S in P3221, under 1.5 GPa | revPBE+D3 | hole mass (harmonic mean over directions) 0.626 m_e